Calculated properties

With HSE06 ΔSCF on r2SCAN geometries, we obtain for an In atom (neighbours O at 2.07, 2.18, 2.18, 2.29 and 2.31 Å; H at 1.91 Å; nearest metal In at 3.16 Å; 1.91 Å from the defect) at an O vacancy holding two H (charge 0; as two H on metals; the missing O was bonded to 4 In; nearest metals In at 2.1 Å, In at 2.2 Å, In at 2.4 Å, In at 2.9 Å and In at 3.9 Å) in In$_{2}$O$_{3}$ in the amorphous phase (remark: not checked against measurements; a learned potential made the glass) a core-electron binding energy shift ΔCEBE of In 3d from the In mean in the defect-free film of -0.16 eV.

With transition-state theory on ωB97M-V//r2SCAN+rVV10, we obtain for the ligand transfer F* + SOCl2 → Cl* + SOFCl, which hands Cl to a top In atom (originally bonded to 6 F) on InF$_{3}$ (01$\bar{1}$2) surface (1.17 nm² cell) (remark: r2SCAN+rVV10 missed its lab check on barriers; the barrier may be largely the molecule's release from another site) a log10 r (r in s⁻¹ per free site) from the gas phase at 1 Torr, 150 °C of -0.8, a log10 r (r in s⁻¹ per free site) from the gas phase at 1 Torr, 250 °C of -0.4, a log10 r (r in s⁻¹ per free site) from the gas phase at 1 Torr, 350 °C of -0.1, a log10 of the rate constant (s⁻¹) from the adsorbed state at 150 °C of 4.6, a log10 of the rate constant (s⁻¹) from the adsorbed state at 250 °C of 6.3 and a log10 of the rate constant (s⁻¹) from the adsorbed state at 350 °C of 7.4.

With PBEsol on HSE06 geometries, we obtain for the $\mathrm{Vac_{O}}$–$\mathrm{Na_{Zn}}$ complex in wurtzite ZnO (charge 0, spin 1/2, about Cs symmetry) (remark: this charge is never the stable one) a net spin magnetization summed over all Na sites of 0.07 electrons, a net spin magnetization summed over all O sites of 0.41 electrons and a net spin magnetization summed over all Zn sites of 0.52 electrons.

Calculations on gaseous AlH3(NEtMe2) (name: (ethyldimethylamine)trihydridoaluminium (DMEAA)) with G0W0@ωB97X-D3(BJ)//ωB97X-D3(BJ) (remark: not checked against measurements) yield an IE of occupied level 8, numbered from the top with degenerate levels merged of 14.7 eV, an IE of occupied level 9, numbered from the top with degenerate levels merged of 15.1 eV, an IE of occupied level 10, numbered from the top with degenerate levels merged of 15.7 eV, an IE of occupied level 11, numbered from the top with degenerate levels merged of 16.6 eV, an IE of occupied level 12, numbered from the top with degenerate levels merged of 17.2 eV and an IE of occupied level 13, numbered from the top with degenerate levels merged of 17.7 eV.

Calculations on tetragonal TaAl$_{3}$ (No. 139) (D022 structure, in tension along [100], other stresses relaxed) with PBEsol (remark: the same calculation in r2SCAN missed its lab check; in r2SCAN an instability sets in before the peak) yield an ideal tensile strength (ITS, first local maximum in true stress) of 20.6 GPa.

Calculations on the bcc Mo Σ13 (431)[$\bar{1}$11] symmetric tilt grain boundary containing Pd (substituting for Mo 1.7 Å from the boundary plane, one solute atom per 1.01 nm²) with r2SCAN (remark: this method missed its lab check) yield a segregation energy relative to a substitutional site in bulk Mo (negative = favorable segregation) of -0.59 eV.

Calculations on the $\mathrm{Vac_{N}}$–$\mathrm{Be_{Ga}}$ complex in wurtzite GaN (net spin 0 μB at charge +2 and 1 μB at charge +1) with r2SCAN + one-dimensional multiphonon theory with HSE06 coupling (remark: one charge is never the lowest (negative U); such values missed their lab check badly, and real capture can be far faster) yield a hole capture cross-section σ$_{p}$ at room temperature via direct multiphonon emission, defect charge q = +1 before capture of 1.2e-18 cm².

With r2SCAN, we obtain for a Zn atom (with a share of the trapped electrons; neighbours O at 1.97, 2.00 and 2.05 Å; nearest metal In at 2.55 Å; 1.98 Å from the defect) at an O vacancy with one H 4.0 Å away (charge -1; as H on metal; the missing O was bonded to 4 Zn; the metals nearest to the vacant site are In at 1.9 Å, Zn at 2.0 Å, Zn at 2.0 Å, Zn at 2.0 Å and In at 3.2 Å) in amorphous In-Zn-O with In:Zn = 1:5 (remark: a learned potential made the glass; it may ionize in a larger cell; metals trap two of the electrons, and in HSE06 such forms are almost never as stable as charge +1) a defect-induced increase in the s-electron population of the atom's sphere of 0.06.

With r2SCAN, we obtain for a Ga atom (bonded to 5 O; 3.19 Å from the defect) at an O vacancy holding one H (charge +1; as H on metal; the missing O was bonded to 3 Ga; nearest metals Ga at 1.9 Å, Ga at 2.1 Å, Ga at 2.1 Å, Ga at 3.0 Å and Ga at 3.2 Å) in Ga$_{2}$O$_{3}$ in the amorphous phase (remark: not checked against measurements; a learned potential made the glass; without the cell's charged background, about 0.2 eV higher per unit of positive charge; with the core hole its sign may differ) an initial-state chemical shift of the Ga 1s binding energy from its mean in the defect-free film of -0.21 eV and a ΔE$_{B}$(Ga 1s, initial state) with respect to the same site in the defect-free cell of 0.07 eV.

Calculations on CH3CC adsorbed on Co/Si-terminated CoSi2(110) with RPBE//rev-vdW-DF2 (remark: the same calculation in rev-vdW-DF2 missed its lab check) yield a formation energy w.r.t. CH$_{4}$(g) + H$_{2}$(g) of 4.36 eV.

Calculations on a Si dangling bond (backed by three Si, a centre of the Pb family) with added O near the interface of SiO$_{2}$/Si(001) interface (model 3) (0.9 Å into the Si from interface 1) with HSE06 (remark: one site in one model; the passivant also bonds to other atoms; its rebonding leaves an atom further out short of a bond; this method missed its lab check) yield an a$_{iso}$ (29Si, atom with the most spin, q = 0) of -296.8 MHz.

With harmonic transition-state theory on r2SCAN+rVV10//rev-vdW-DF2, we obtain for boron-assisted abstraction RhCl₃* + B* → RhCl₂* + BCl* on Rh(111) precovered with 23.8 B per nm² (1.01 nm² of surface per periodic cell) (remark: the same calculation in rev-vdW-DF2 missed its lab check on clean surfaces' barriers; the surface itself rearranges; the layer rearranges into a lower form than its reference; an adsorbed state may be short-lived; it may split as it lands; the layer has a lower arrangement that the search missed; the barrier may be too high, as the path starts above the reactants' lowest state; the slab's lower magnetic state isn't used; may be too fast, as any rise to the separated fragments isn't counted) a log10 of the forward rate constant in s⁻¹ at 200 °C, per site at unit coverages of -2.7, a log10 of the forward rate constant in s⁻¹ at 300 °C, per site at unit coverages of -0.1 and a log10 of the forward rate constant in s⁻¹ at 400 °C, per site at unit coverages of 1.7.

Calculations on an Al atom (bonded to 3 N, and to O of the surface) of intact adsorbed Al(NMe2)3 on hydroxylated α-Al$_{2}$O$_{3}$(0001) slab carrying 15.3 bridging OH groups per square nanometer of surface (coverage 0.73 per nm²) with r2SCAN ΔSCF on r2SCAN+rVV10 geometries (remark: its lab check passed, but had no case like this) yield a ΔBE(Al 2p3/2) vs. the substrate peak of -0.10 eV, an initial-state contribution to the substrate-referenced aluminum 2p3/2 binding-energy shift of -0.22 eV and a core-hole screening contribution to the Al 2p3/2 BE shift relative to the substrate signal of 0.12 eV.

With harmonic transition-state theory on r2SCAN+rVV10//rev-vdW-DF2, we obtain for MoO$_{2}$Br$_{2}$* dissociation into MoO$_{2}$Br* and Br* on the Si-terminated (112) surface of tetragonal MoSi$_{2}$ with 7.3 preadsorbed H atoms per nm² (1.24 nm² cell) (remark: the same calculation in rev-vdW-DF2 missed its lab check on clean surfaces' barriers; the surface itself rearranges; the layer rearranges into a higher form than its reference, and a lower one may exist; the saddle has no imaginary mode on a rigid slab; may be too fast, as any rise to the separated fragments isn't counted) a 200 °C forward rate constant, log10(k/s⁻¹) of 1.6, a 300 °C forward rate constant, log10(k/s⁻¹) of 3.5 and a 400 °C forward rate constant, log10(k/s⁻¹) of 4.8.

Calculations on the reaction TiCp(NH)Cl3* + H* → TiCp(NH)Cl2* + HCl* on N/Ti-terminated TiN(100) with harmonic transition-state theory on optB88-vdW//rev-vdW-DF2 (remark: the same calculation in rev-vdW-DF2 missed its lab check on barriers; a reactant or product has no intact minimum) yield a log10 of the forward rate constant in s⁻¹ at 200 °C, per site at unit coverages of -6.6, a log10 of the forward rate constant in s⁻¹ at 300 °C, per site at unit coverages of -3.2 and a log10 of the forward rate constant in s⁻¹ at 400 °C, per site at unit coverages of -0.7.

Calculations on a parallel bilayer of CdCl2 on GaSe in AbbA AbC stacking (sites lettered from the bottom, anions in capitals, strained to a common lattice) with rev-vdW-DF2 (remark: not checked against measurements; sensitive to the choice of valence shells) yield a total energy with respect to AbbA BcA stacking of 58.36 meV per unit cell and an interlayer separation measured between the facing planes of atoms of 3.738 Å.

With r2SCAN+rVV10, we obtain for ZrO$_{2}$ (polar orthorhombic, No. 29) doped with Zn and Mo on 6.25% and 6.25% of the cation sites respectively (stress-free, one quasi-random Zr28Zn2Mo2O64 cell) a crystal volume per cation-sublattice site of 33.62 Å^3 and a mean anion polar displacement (fluorite reference) of 0.272 Å.

With r2SCAN, we obtain for interstitial C next to a vacancy of Al in AuAl (P21/m) (vacancy on the 2e Al site whose nearest neighbor is Au at 2.59 Å, cell with β = 92°) (remark: not checked against measurements; a lower pair with a displaced host atom isn't counted; may depend on the cell's size; only metastable, as the same atoms are lower as a pair) a defect formation energy relative to the lowest-energy C site at the Au-rich limit where a native defect becomes spontaneous of 0.98 eV, a defect formation energy relative to the lowest-energy C site at the Al-rich limit where a native defect becomes spontaneous of 2.91 eV and a formation energy above that of the most favorable C site, for chemical potentials at the middle of their allowed range of 1.94 eV.

With HSE06-D3(BJ)//r2SCAN+rVV10, we obtain for the reaction O-H* + O-Pd(acac)* → (O)2Pd* + Hacac (later ligand exchange; following O-H* + Pd(acac)2 → O-Pd(acac)* + Hacac; the grafted Pd is bonded to one O and one OH of the surface) on a-SiO$_{2}$ (4.1 OH/nm²) (1.45 nm² cell) (remark: r2SCAN+rVV10 missed its lab check on barriers; may be largely strain; one patch of a glass that a learned potential made) a forward energy barrier from the beginning of the minimum-energy path of 1.05 eV and a reverse activation energy relative to the adsorbed products of 0.16 eV.

With HSE06 on r2SCAN+rVV10 geometries, we obtain for Hf$_{0.5}$Zr$_{0.5}$O$_{2}$ (polar orthorhombic, No. 29) doped with Mg and W on 6.25% and 6.25% of the cation sites respectively (stress-free, one quasi-random Hf14Zr14Mg2W2O64 cell) (remark: not checked against measurements) a computed VBM–CBM gap (counting any defect levels) of 3.98 eV.

Calculations on the reaction B-O + HBr → B-Br + H-O of one molecule with one B-O bond in amorphous Si$_{28}$B$_{6}$P$_{4}$O$_{75}$ (BPSG, 3 B : 2 P : 14 Si) (mean over 3 typical bonds) with r2SCAN+rVV10 (remark: barely checked against measurements; the glass is a bond-switching model; probably about 0.2 eV too low, to judge by coupled cluster on molecules; at some sites the attacked bond doesn't fully break; at some sites a higher saddle may lie on the way) yield a transition-state energy relative to the gas-phase molecule and pristine glass of 1.40 eV and a reaction barrier measured from the molecule's most stable state beside the bond of 1.39 eV.

With optB88-vdW//rev-vdW-DF2, we obtain for the reaction Ir(EtCp)(chd)* → Ir(EtCp)* + chd* on Ir(111) precovered with 5.6 NH per nm² (1.61 nm² cell, chd: 1,3-cyclohexadiene) (remark: the same calculation in rev-vdW-DF2 missed its lab check on clean surfaces' barriers; the surface itself rearranges; counts from the reactant's rearranged layer; the top may be too high, as its layer is in a higher form than the reactant's; the search may have missed a lower arrangement of the layer; the clean surface's value is doubtful; DFT didn't follow the whole path; it binds differently on the clean surface) a transition-state destabilization relative to the clean surface, both energies referenced to the gas (positive = less stable) of 1.73 eV.

Calculations on a Zn atom (bonded to 5 O; 3.76 Å from the defect) at an O vacancy with one H 2.6 Å away (charge -1; as H on metal; the missing O was bonded to 4 Zn; the metals nearest to the vacant site are Zn at 1.5 Å, Zn at 1.6 Å, Zn at 1.8 Å, Zn at 2.1 Å and Zn at 3.5 Å) in amorphous Ga-Zn oxide (Ga:Zn = 1:2) with LAK on r2SCAN geometries (remark: such values missed their lab check; a learned potential made the glass; metals trap two of the electrons, and in HSE06 such forms are almost never as stable as charge +1) yield a ⁶⁷Zn quadrupolar coupling constant C_Q of 18.0 MHz.

With detailed balance with unit sticking on rev-vdW-DF2, we obtain for Ni(CH2CHCH2)Cp adsorbed on Al-terminated NiAl(100) (remark: this method missed its lab check on binding energies) a log10 k$_{des}$(200 °C) in s⁻¹ of -21.4, a log10 k$_{des}$(300 °C) in s⁻¹ of -14.4 and a log10 k$_{des}$(400 °C) in s⁻¹ of -9.5.